Task: estimate the r²SCAN result for decohesion at a (100) layer of iridium atoms substituting for titanium in titanium(III) nitride [Fm-3m, #225] (2.79 Ir per nm² or 1 per 4 primitive cells of the plane, neutral cell, cut between atomic planes 2.12 Å apart, with Ti and N outermost on both sides).
Answer: rigid decohesion energy at an opening of 0.25 Å 0.452 J/m2, rigid decohesion energy at an opening of 0.34 Å 0.713 J/m2, rigid decohesion energy at an opening of 0.45 Å 1.031 J/m2, rigid decohesion energy at an opening of 0.65 Å 1.523 J/m2, rigid decohesion energy at an opening of 0.9 Å 1.982 J/m2 and rigid decohesion energy at an opening of 1.4 Å 2.484 J/m2

Task: estimate the DD-r2SCAN result for C on Si's site next to a vacancy of N in beta-Si3N4 [P63/m] (on the N site with 3 Si neighbours at a mean 1.74 Å, net spin 1 μB at charge -2 and 0 μB at charge -3, in a metastable form at charge -2) (remark: it has rearranged away from the named sites; the same atoms are lower as another defect).
Answer: charge-state transition level (-2/-3) referenced to the VBM 4.42 eV and charge-state transition level (-2/-3) under the CBM 2.53 eV

Task: estimate the r2SCAN on HSE06 geometries result for P replacing Ge complexed with an O interstitial in zincblende Si0.5Ge0.5 (an ordered alloy, charge 0, spin 1/2, about Cs symmetry, nucleus: Si with 1 P at 2.32 Å and 3 Ge at 2.37 to 2.41 Å, 2.32 Å from the atom with the most spin, mean of 2 alike) (remark: this charge is never the stable one; probably depends on the cell's size; sensitive to the k-mesh).
Answer: Voronoi atomic spin population ρ 0.071 electrons

Task: estimate the r²SCAN result for an O atom (bonded to 1 In and 3 Zn; 2.98 Å from the defect) at interstitial H (charge -1; as H on metal; nearest metals Zn at 1.7 Å, In at 2.1 Å, In at 2.2 Å, In at 3.0 Å and In at 3.0 Å) in amorphous In-Zn mixed oxide with a molar In-to-Zn ratio of 2:1 (remark: not checked against measurements; a learned potential made the glass; usually not the lowest form at this charge; without the cell's charged background, about 0.2 eV higher per unit of positive charge; with the core hole its sign may differ).
Answer: initial-state O 1s core-level binding energy shift relative to the O average in the defect-free film -0.48 eV and O 1s binding energy shift without final-state effects, relative to the same atom in the absence of the defect 0.06 eV

Q: What does r²SCAN give for O diffusion along the [1-100] symmetric tilt boundary with a (11-21) boundary plane in hcp Ti (remark: this method missed its lab check)?
A: The Arrhenius activation energy for diffusion along [1-100], including any point-defect formation term is 1.76 eV, the Arrhenius activation energy for diffusion along [11-2-6], including any point-defect formation term is 1.76 eV, the minimum activation energy over directions, referenced to bulk diffusion is -0.50 eV and the difference between grain-boundary and bulk activation energies plus segregation energy (lowest-barrier direction) is -0.45 eV.

Q: What does r²SCAN give for an added boron atom in amorphous Ti60Ni40 (in one cell, at the most stable site, with nearby atoms Ni 2.12, Ni 2.17, Ti 2.32, Ti 2.39, Ti 2.44, Ti 2.45, Ti 2.53, Ti 2.56, Ti 2.59 Å away) (remark: a most stable site has a host atom moved to another place, and a lower one may have been missed; a learned potential made the glass)?
A: The boron vibrational wavenumber in the fixed host (lowest of three modes) is 338 cm^-1, the second-highest of the three vibrational frequencies of B in the frozen host is 465 cm^-1 and the highest of the three normal-mode frequencies of boron in a rigid host is 477 cm^-1.

Q: What does r²SCAN give for an O atom (bonded to 3 In; 3.95 Å from the defect) at an O vacancy (charge +2; the missing O was bonded to 4 In; nearest metals In at 2.4 Å, In at 2.4 Å, In at 2.4 Å, In at 2.5 Å and In at 3.1 Å) in In2O3 with an amorphous structure (remark: such values missed their lab check; a learned potential made the glass)?
A: The electric quadrupole coupling constant C_Q of the O-17 nucleus is 4.44 MHz and the asymmetry parameter η of the electric field gradient tensor is 0.63.

Q: What does HSE give for an O atom (bonded to 2 Al at 1.85 to 1.94 Å, 1 Hf at 2.32 Å and 1 Zr at 2.34 Å; 2.4 Å from the defect's centre; 0.3 Å into the amorphous Al2O3 from the interface) at an O vacancy (charge -1; spin moment 1 μB; at the interface) in a stack of o-Hf0.5Zr0.5O2(100)/a-Al2O3 heterostructure (remark: one small model of the interface; the alloy is an ordered stand-in)?
A: The ground-state O partial charge from intrinsic atomic orbitals is -0.85 e.

Q: What does HSE give for a Ta interstitial in Al7BN8 [Cm, #8] (an ordered alloy) (remark: a lower state may be missing; the guest may have taken a host atom's site; spin-orbit coupling matters here, and is left out; less sure for a partly filled d or f shell; an unsure finite-size correction; the host's gap may be too narrow; this method missed its lab check)?
A: The charge-state transition level (+5/+3) referenced to the VBM is 0.64 eV and the charge-state transition level (+5/+3) under the CBM is 4.40 eV.

Task: estimate the HSE result for an N vacancy with 2 H atoms added near the interface between Si2N2O and Si(001) (0.2 Å into the Si from interface 1) (remark: one site in one model; this method missed its lab check).
Answer: isotropic HFCC (29Si) of the atom with the largest spin population, charge state 0 -187.7 MHz

Q: What does rev-vdW-DF2 give for a single C atom adsorbed on the distorted bare (100) surface of cubic TaN (remark: not checked against measurements; a soft, vacancy-free slab, unlike the real crystal; one such structure, met by chance)?
A: The adsorption energy from the free atom, once it has entered or rearranged the surface is -7.311 eV.

Q: What does r2SCAN with a full core hole give for the O atom (of those within 4 Å) whose 1s level changes most at an O vacancy (charge 0) in amorphous In-Ga mixed oxide with a molar In-to-Ga ratio of 2:1 (remark: such values missed their lab check; a learned potential made the glass; some sites may ionize in a larger cell; some sites aren't minima in HSE06; some sites include a lasting rearrangement of the glass)?
A: The site-averaged O K-edge onset shift ΔE_onset for O bonded to 3 In and 1 Ga (8 sites, relative to the same atom in the defect-free cell) is -0.34 eV, the O K-edge XAS onset shift versus the same atom in the defect-free cell, averaged over 3 sites with 4 In neighbours is -0.29 eV, the site-averaged O K-edge onset shift ΔE_onset for O bonded to 1 In and 2 Ga (5 sites, relative to the same atom in the defect-free cell) is 0.16 eV, the O K-edge absorption centroid shift relative to the same atom without the defect, averaged over 29 sites is -0.08 eV, the shift in the centre of gravity of the O K-edge absorption with respect to the same atom in the absence of the defect, minimum across 29 sites is -0.33 eV and the shift of the intensity-weighted mean energy of the oxygen K-edge absorption from the same atom's defect-free value, maximum over 29 sites is 0.20 eV.